{"formula": "freestanding (111)-oriented film of cubic ZrO2 (P-43m, 5 cation layers thick)", "case": "2 O removed per 45 Å² of each surface, with 2 F added in place of each", "xc": "PBEsol on r2SCAN+rVV10 geometries", "remark": "not checked against measurements; the film left that phase as it relaxed, and what it became depends on the search", "excess energy normalised to surface area, averaged over both sides, taking the crystal and free HF and H2O at 0 K as zero [J m⁻²]": -0.333, "excess energy over the bulk monoclinic (P21/c) polymorph and free HF and H2O molecules at 0 K [meV per cation]": 6.4, "unsigned vacuum potential jump ΔV_vac between opposite faces [eV]": 0.00}
{"formula": "slab model of the orthorhombic Pca21 Hf0.5Zr0.5O2 (011) surface (free-standing, 8 cation layers)", "case": "polar axis c, Hf and Zr in alternate planes, at -3% biaxial strain, bare, faces named by its polarization as cut", "xc": "r2SCAN on r2SCAN+rVV10 geometries", "remark": "not checked against measurements; the film left that phase as it relaxed, and what it became depends on the search", "surface excess energy per unit area, averaged over both sides and referenced to the equally strained crystal [J m⁻²]": 1.282, "total energy minus that of the strain-free bulk P21/c structure [meV per cation]": 494.3, "vacuum-level shift on going from the negatively to the positively polarised face [eV]": 0.00}
{"formula": "slab model of the orthorhombic Pca21 HfO2 (011) surface (free-standing, 8 cation layers)", "case": "c-axis polarization, 1 HCl added to each side of the slab, in-plane cell area 37 Å²", "xc": "LDA on r2SCAN+rVV10 geometries", "remark": "not checked against measurements; includes the effect of the field from its faces' net charge; it may have no barrier to the lower form; only metastable", "surface excess energy per unit area relative to the parent crystal and gaseous HCl at 0 K, averaged over both sides [J m⁻²]": 0.890, "E − E_ref (ref.: bulk monoclinic P21/c with isolated HCl at 0 K) [meV per cation]": 306.5}
{"formula": "unsupported orthorhombic TiO2(001) film (α-PbO2 type, Pbcn, 2 cation layers)", "case": "indices based on a 4.5 × 5.5 × 4.9 Å unit cell, bare surfaces", "xc": "one-shot HSE06 on r2SCAN+rVV10 orbitals and geometries", "remark": "not checked against measurements; the film left that phase as it relaxed, and what it became depends on the search", "surface excess energy per unit area relative to the parent crystal, averaged over both sides [J m⁻²]": 0.973}
{"formula": "freestanding (-201)-oriented film of θ-phase Al2O3 (C2/m, 2 cation layers thick)", "case": "indices based on a 11.8 × 2.9 × 5.6 Å unit cell, bare surfaces", "xc": "r2SCAN+rVV10", "remark": "not checked against measurements; the film left that phase as it relaxed, and what it became depends on the search", "surface excess energy per unit area relative to the parent crystal, averaged over both sides [J m⁻²]": 1.240, "energy relative to the bulk α (corundum, R-3c) phase [meV per cation]": 872.2, "unsigned vacuum potential jump ΔV_vac between opposite faces [eV]": 1.65}